HSE06 predicts that neutral interstitial calcium in La₄CaSe₅ [I4/m, tetragonal] (30-site supercell) has an electronic density of states near the Fermi level (within about 0.4 eV) of 0.420 states/eV per atom.
PBEsol predicts that a sulfur-for-selenium substitution in Ti₅Se₄ [I4/m, tetragonal] (1 out of 12) has an electronic density of states near the Fermi level (within about 0.4 eV) of 0.740 states/eV per atom.
HSE06 predicts that Al₆Co₅Ru [C2/m, monoclinic] has an electronic density of states near the Fermi level (within about 0.4 eV) of 0.134 states/eV per atom.
OFR2 predicts that Ti9Fe2Au16 [I4/mmm] (close pair) (remark: doubtful) has an electronic density of states near the Fermi level (within about 0.4 eV) of 0.531 states/eV per atom, a spin polarization near the Fermi level of -22.66 %, a net spin magnetic moment per cell of 1.059 μ_B and a maximum site-projected spin moment of 2.197 μ_B.
HSE06 gives InHf₂ [P2₁/m, monoclinic] an electronic density of states near the Fermi level (within about 0.4 eV) of 0.550 states/eV per atom.
TM gives Ti substituting for Nb in cubic perovskite BaNbO3 [Pm-3m] (25% Ti) an electronic density of states near the Fermi level (within about 0.4 eV) of 0.262 states/eV per atom.
BEEF-vdW gives a neutral tin vacancy in SnGa₂Ti₅ [Fmmm, orthorhombic] (32-site supercell) an electronic density of states near the Fermi level (within about 0.4 eV) of 1.120 states/eV per atom.
r2SCAN predicts that In₆Rh [P4/mmm, tetragonal] has an electronic density of states near the Fermi level (within about 0.4 eV) of 0.446 states/eV per atom.
PBEsol predicts that a silicon-for-germanium substitution in HfGe [Fm-3m, cubic] (1 out of 16) has an electronic density of states near the Fermi level (within about 0.4 eV) of 0.266 states/eV per atom.
r2SCAN+rVV10 predicts that a tungsten-for-zirconium substitution (site 2 of 2) in NbZr₄C₅ [I4/mmm, tetragonal] (dopant: W, 5%) has an electronic density of states near the Fermi level (within about 0.4 eV) of 0.227 states/eV per atom.
PBEsol predicts that AgAu2I4 [C2] has an electronic density of states near the Fermi level (within about 0.4 eV) of 0.621 states/eV per atom.
optPBE-vdW gives a germanium-for-arsenic substitution in Ga₂In₂N₃As [P3m1, trigonal] (1 out of 4) an electronic density of states near the Fermi level (within about 0.4 eV) of 0.103 states/eV per atom.
SG4 gives a neutral Al-on-Y antisite in YScPt4Al2 [P-6m2] (32-atom cell) an electronic density of states near the Fermi level (within about 0.4 eV) of 0.461 states/eV per atom.
r2SCAN gives a neutral barium vacancy (9-fold site) in Sc₃Ba₄O₁₀ [I4/mmm, tetragonal] (34-site supercell) an electronic density of states near the Fermi level (within about 0.4 eV) of 1.075 states/eV per atom.
LDA gives a neutral Ca vacancy in CaScS2 [R-3m] (28-atom cell) an electronic density of states near the Fermi level (within about 0.4 eV) of 0.394 states/eV per atom.
PBEsol+SOC gives Zn substituting for Ge in YbFe2Ge2 [I4/mmm] (1 in 10) (remark: 4f moments left out) an electronic density of states near the Fermi level (within about 0.4 eV) of 0.778 states/eV per atom, a net spin magnetic moment per cell of 17.57 μ_B, a maximum site-projected spin moment of 1.998 μ_B and a largest single-atom μ_orb (magnitude) of 0.065 μ_B.
HSE06 predicts that a gold-for-silver substitution (site 3 of 3) in AlAg [P3m1, trigonal] (dopant: Au, 16.7%) has an electronic density of states near the Fermi level (within about 0.4 eV) of 0.246 states/eV per atom.
r2SCAN gives a neutral tellurium vacancy (site 7 of 7) in Mo₃TiSTe₇ [Pm, monoclinic] (24-site supercell) an electronic density of states near the Fermi level (within about 0.4 eV) of 0.490 states/eV per atom.
r2SCAN+SOC predicts that a neutral palladium vacancy (site 3 of 5) in AgPd₁₄Hf [P4/mmm, tetragonal] (32-site supercell) has an electronic density of states near the Fermi level (within about 0.4 eV) of 1.065 states/eV per atom.
r2SCAN predicts that a lead-for-aluminum substitution in AlNb₂C MAX phase [P6₃/mmc, hexagonal] (1 out of 8) has an electronic density of states near the Fermi level (within about 0.4 eV) of 0.359 states/eV per atom.
vdW-DF2 predicts that Ni₆RhFe [P4/mmm, tetragonal] has an electronic density of states near the Fermi level (within about 0.4 eV) of 1.347 states/eV per atom, a spin polarization near the Fermi level of -41.91 % and a maximum site-projected spin moment of 2.761 μ_B.
rSCAN gives Al₃Ag₂Ni [P-6m2, hexagonal] an electronic density of states near the Fermi level (within about 0.4 eV) of 0.296 states/eV per atom.
r2SCAN gives a neutral Sr vacancy in Sr2IrZn7 [P-4m2] (30-atom cell) an electronic density of states near the Fermi level (within about 0.4 eV) of 0.473 states/eV per atom.
MS2 predicts that Au₂Ca₂Ba [Cmc2₁, orthorhombic] has an electronic density of states near the Fermi level (within about 0.4 eV) of 0.694 states/eV per atom.